crystal & symmetry & measured & theory & result \\
\hline
Ba2PI & R3m & Ba2PI (anti-α-NaFeO2 type, R-3m): density 4.48 g/cm³ & r²SCAN+rVV10 & density 4.50 g/cm³; cohesive energy 4.05 eV/atom \\
Ga3PTe3 & Cc & - & r²SCAN & density 5.27 g/cm³; cohesive energy 3.08 eV/atom \\
Mg11NiO12 & P4/mmm & - & r²SCAN+U & density 3.86 g/cm³; energy above competing phases 0 meV/atom \\
Ag3Ru4Te8SBr & P21 & - & r²SCAN+rVV10 & density 8.01 g/cm³; energy above competing phases 75 meV/atom; cohesive energy 3.89 eV/atom \\
Mg8Ti4O7N5 & C2/m & - & r²SCAN & density 4.16 g/cm³; energy above competing phases 24 meV/atom; cohesive energy 5.64 eV/atom; states at Fermi level 0.15 per eV per atom \\
PS2 & P-3m1 & - & rev-vdW-DF2 & density 2.90 g/cm³; energy above competing phases 96 meV/atom; states at Fermi level 0.37 per eV per atom \\
K14Cu30Au15 & P4/mmm & - & r²SCAN & density 7.63 g/cm³; energy above competing phases 56 meV/atom; cohesive energy 3.16 eV/atom; states at Fermi level 0.18 per eV per atom \\
PtS-type PtO & - & density 14.1 g/cm³ & r²SCAN & density 13.50 g/cm³; energy above competing phases 99 meV/atom; states at Fermi level 0.18 per eV per atom \\
LaBi3Ge3Se3S9 & Cc & - & r²SCAN & density 5.23 g/cm³; energy above competing phases 35 meV/atom; cohesive energy 3.65 eV/atom \\
HfNb2Cu & P4/nmm & - & r²SCAN & density 10.24 g/cm³; energy above competing phases 30 meV/atom; cohesive energy 5.84 eV/atom; states at Fermi level 1.07 per eV per atom \\
Li2LaScCd2Sb4 & P-3m1 & - & PBEsol & density 5.86 g/cm³; states at Fermi level 0.04 per eV per atom \\
Hf3InN & Cmcm & - & r²SCAN & density 12.47 g/cm³; energy above competing phases -32 meV/atom; cohesive energy 6.22 eV/atom; states at Fermi level 0.41 per eV per atom \\